{"compound": "aqueous cleavage of the Si-O bond of Si(OSi(OH)3)F2-OSi(OH)3 (a cluster model of SiO2) by OH⁻", "system": "extra explicit waters: 3, etchant: 1 M, mechanism: associative", "method": "LC-ωPBE-D3(BJ)/SMD//B3LYP-D4", "remark": "this method missed its lab check; the change with temperature is unreliable", "log10(k_Eyring/s⁻¹) per bond at 80 °C with 1 mol/L etchant": 4.9}
{"compound": "reaction step from Al(CH3)2* and MoO2Cl2* to Al(CH3)2Cl* and MoO2Cl* on the Mo(110) facet", "method": "r2SCAN+rVV10//rev-vdW-DF2", "remark": "this method puts whole depositions too far uphill", "reaction energy E_rxn, non-interacting separate adsorbates [eV]": -0.01}
{"compound": "slab model of the monoclinic ZrO2 (-111) surface (P21/c, free-standing, 5 cation layers)", "system": "clean surface, 1×2 supercell", "method": "r2SCAN+rVV10", "remark": "not checked against measurements; the k-mesh can miss a band edge", "average ionization potential of the two surfaces [eV]": 6.84, "electron affinity referenced to the mean vacuum level of the two surfaces [eV]": 2.92, "computed band gap (counting any surface states) [eV]": 3.92}
{"compound": "amorphous SiO2", "system": "reaction Si-O + HCl → Si-Cl + H-O of one molecule with one Si-O bond, at one 1.62 Å bond picked as typical, with the attacked Si bonded to 4 O, and the leaving O to 2 Si at an angle of 142° to the bond", "method": "transition-state theory on r2SCAN+rVV10", "remark": "not checked against measurements; a learned potential made the glass; no tunnelling or back reaction", "log₁₀ A (pre-exponential factor A in s⁻¹, with zero-point correction, 25 °C)": 11.4, "intrinsic rate constant at 400 °C with the molecule in place at the bond (log10 of the value in s⁻¹)": -3.5, "log10 of the rate in s⁻¹, normalized per bond, at the equilibrium gas loading for 1 bar and 400 °C": -7.8, "log₁₀ A (pre-exponential factor A in s⁻¹, with zero-point correction, 400 °C)": 11.6, "intrinsic rate constant at 900 °C with the molecule in place at the bond (log10 of the value in s⁻¹)": 2.9, "log10 of the rate in s⁻¹, normalized per bond, at the equilibrium gas loading for 1 bar and 900 °C": -2.2}
{"compound": "gaseous Sn(OH)(Me-amd)", "system": "name: (N,N'-dimethylacetamidinato)(hydroxo)tin", "method": "binary-encounter-Bethe (BEB) theory on Hartree-Fock orbitals with an ωB97M-V threshold", "remark": "not checked against measurements", "electron-impact ionization rate constant (Maxwellian EEDF, T_e = 2 eV) [m³/s]": 8.7e-16, "electron-impact ionization rate constant (Maxwellian EEDF, T_e = 3 eV) [m³/s]": 5.3e-15, "electron-impact ionization rate constant (Maxwellian EEDF, T_e = 5 eV) [m³/s]": 2.9e-14, "electron-impact ionization rate constant (Maxwellian EEDF, T_e = 10 eV) [m³/s]": 1.4e-13}
{"compound": "Pt_Si in the surface plane of C54-TiSi2(111) (Si termination)", "system": "unit cell with a < b < c", "method": "r2SCAN+rVV10 on rescaled rev-vdW-DF2 geometries", "remark": "the same calculation in rev-vdW-DF2 missed its lab check on pure metals; the clean surface is partly reconstructed; metastable, as the impurity lies lower away from the site", "substitutional formation energy E_form (Pt supplied by solid platinum, Si removed to solid silicon) [eV]": 0.22, "ΔE_seg (this site minus the equivalent site at 4.4 Å depth) [eV]": -0.05}
{"compound": "unsupported (10-10) nanosheet of 6 cation layers taken from the wurtzite polymorph of AlN (P6_3mc)", "system": "2 adsorbed HCl per face in a 2×1 cell (31 Å²)", "method": "r2SCAN+rVV10", "remark": "not checked against measurements", "normalised mid-film polar displacement δ/δ_bulk along the bulk displacement direction [%]": 100, "abs. IP polar displacement, cations vs. anions, film center [Å]": 0.588, "mid-film cation–anion polar displacement (out-of-plane magnitude) [Å]": 0.000}
{"compound": "a-HfO2 with an OH site density of 6.7 sites/nm²", "system": "reaction OH* + MeSH → SMe* + H2O (MeSH = methanethiol), supercell area of 1.19 nm²", "method": "optB88-vdW//r2SCAN+rVV10", "remark": "not checked against measurements; one patch of a glass that a learned potential made; the product isn't quite the equation's", "E(adsorbed products) − E(separated reactants) [eV]": -0.40, "overall energy change of reaction from isolated reactants to isolated products [eV]": 0.12}